Computed values

NiPtBi2 (P-3m1), (11-20) surface, 6.4 Å film by r²SCAN+rVV10 -> E_surf 1.0 J m⁻²
rhombohedral Ca1 H1 Sb1 Zn1(11-20) slab (R3m), 8.6 Å film by r2SCAN meta-GGA -> E_vac − E_CBM 2.9 eV
CaIrSn (P4/nmm), (100) surface, 4.4 Å film by WC -> density of states within about 0.2 eV of the Fermi energy 0.879 states/eV per atom
orthorhombic Ru5 V7(010) slab (Cmmm), 18.9 Å film by HSE06 hybrid DFT -> density of states within about 0.2 eV of the Fermi energy 0.625 states/eV per atom
monoclinic La3 Pt7 Rh2 (C2/m), neutral missing Rh atom, 36-atom cell, from the pure elements by r²SCAN+rVV10 -> E_form 0.8 eV
monoclinic Ag7 Au1 Cu2 Mn1 (Cm) by GGA-PBEsol -> average bond length from Au to its 12 closest atoms 2.830 angstrom, average bond length from Ag to its 12 closest atoms 2.807 angstrom
rhombohedral Ni3 Pt1(11-20) slab (R-3m), 3.9 Å film by DFT-LDA -> density of states within about 0.2 eV of the Fermi energy 1.999 states/eV per atom, near-E_F spin polarization -72.95 %, largest local magnetic moment (spin contribution) 0.840 μ_B
orthorhombic Ag1 Ba4 Zn3 (Pmm2), neutral missing Ba atom (next to 7 Zn), 32-atom cell, from the pure elements by r2SCAN meta-GGA -> E_form 1.5 eV
V5MoFe4 (P4/mmm) by GGA-PBEsol -> bulk modulus B 234 GPa
tetragonal Ag5 Pt4 (I4/mmm), neutral Ag-on-Pt antisite defect, 27-atom cell, Ag-rich by HSE06 hybrid DFT (remark: doubtful: it includes the strain energy of another functional's geometry) -> E_form -0.2 eV
monoclinic Al1 H6 I1 O4 (C2/c), Sn dopant on an Al site, 1 in 4 by DFT-LDA -> calculated E_LUMO − E_HOMO 0.295 eV
Bi8Se3 (C2/m), P substituting for Se (6-fold site), 1 in 9 by rVV10 (remark: doubtful) -> substitution energy 1.0 eV
rhombohedral Sc2 Se1 Te1 (R3m), I dopant on a Te site, 7.69% I by r2SCAN meta-GGA -> unit cell dimension a 3.898 angstrom, lattice parameter c 20.72 angstrom, avg. dopant–NN distance (6 neighbors) 3.054 angstrom, volume change per atom 0.185 %
CaNiPN (P4/nmm), (100) surface, 9.0 Å film by PET-OMat-S (machine-learned potential) -> E_surf 1.2 J m⁻²
tetragonal Pd1 Rh4 Ta5 (P4/mmm) by HSE06 hybrid DFT -> density of states within about 0.2 eV of the Fermi energy 0.622 states/eV per atom
D03 Fe3Ga by HISS -> density of states within about 0.4 eV of the Fermi energy 0.351 states/eV per atom, near-E_F spin polarization -42.37 %, largest local magnetic moment (spin contribution) 3.279 μ_B [measured: ordered moment = 1.5 μB (for Fe, 298 K, site A)]
cubic H4 K3 Na1 (Pm-3m) by r²SCAN+D3(BJ) (remark: doubtful: the cell and its end members may not have kept one structure) -> ΔH_mix relative to KH (Fm-3m) and NaH (Fm-3m) 39.44 meV atom⁻¹
trigonal Ga2 Mn2 Se5 (P-3m1), isolated sheet, 2 layers by rVV10 (remark: not the ground state) -> net magnetic moment μ 1.0 Bohr magnetons per atom
cubic Cs1 H6 K1 Si1 (F-43m), neutral missing Cs atom, 72-atom cell by r2SCAN meta-GGA (remark: doubtful) -> net spin magnetic moment per cell 0.249 μ_B, largest local magnetic moment (spin contribution) 0.008 μ_B
monoclinic Ba1 O6 Ta2 (C2/m) by HSE06 hybrid DFT -> calculated E_g 5.6 eV [measured: Ba1 O6 Ta2 (orthorhombic): band gap = 4.1 eV]
hexagonal Ge1 Ta1 W1 (P-62m) by GGA-PBEsol -> lowest zone-center optical phonon frequency (negative if imaginary) 71.97 1/cm
hexagonal Cu2 Nb1(11-20) slab (P6/mmm), 8.5 Å film by r²SCAN+SOC -> E_vac − E_F 4.8 eV
Sc2PTe2, Cl substituting for Te in a sheet, 7.14% Cl by SG4 -> E_vac − E_F 5.3 eV
rhombohedral Ag4 Au1(10-11) slab (R-3m), 7.4 Å film by r2SCAN meta-GGA -> E_vac − E_F 4.3 eV
tetragonal Mn1 Mo2 Ru2 Ta1 (I4/mmm) by MACE-MPA-0 (machine-learned potential) -> atomic volume 15 Å³/atom
monoclinic S8 Ta5 (C2/m) by SCAN+rVV10 -> calculated E_g 0.0 eV
rhombohedral Al7 As6 P1 (R3m), neutral missing As atom (site 6 of 6), 42-atom cell by r2SCAN meta-GGA -> net spin magnetic moment per cell 1 μ_B, largest local magnetic moment (spin contribution) 0.086 μ_B
rhombohedral Co1 Ir2 Pt1 (R3m) by HISS -> calculated E_g 0.0 eV
orthorhombic Co5 Ir1 Ti6 (Immm) by r2SCAN meta-GGA -> density of states within about 0.4 eV of the Fermi energy 0.639 states/eV per atom, near-E_F spin polarization 65.09 %, largest local magnetic moment (spin contribution) 1.467 μ_B
orthorhombic Co1 Cu1 Fe1 Ge2 (Pmma), Li dopant on a Cu site, 25% Li by DFT-LDA -> density of states within about 0.4 eV of the Fermi energy 0.654 states/eV per atom
tetragonal Ba3 Cl1 In1 Se4 (I4/mcm), neutral missing In atom, 36-atom cell, from the pure elements by r2SCAN meta-GGA -> E_form 4.0 eV
Ru4PdSi5 (P4/mmm), (101) surface, 11.4 Å film by GGA-PBEsol -> E_surf 2.5 J m⁻²